- WMoS2Te2 (space group Cm), nanosheet, 1-layer slab: PBE0@PBE (remark: doubtful) valence band maximum below the vacuum level 6.37 eV
- Pd3PtGe2Si2 (space group Pm): PBEsol ρ 9.732 g cm⁻³, mean distance to the closest neighbouring atom 2.461 Å, lattice parameter along the a axis 5.672 Å, lattice constant b 3.530 Å, c 6.100 Å, lattice angle β of the conventional cell 90.01 deg
- SrHfO3 (space group Pnma), (100) surface, 11.6 Å film: r2SCAN valence band maximum below the vacuum level 6.05 eV
- Cd2Zn2S3Se (space group P3m1): PBEsol+D3(BJ) calculated width of the largest electronic gap close to E_F 1.155 eV, calculated occupied-unoccupied gap 1.155 eV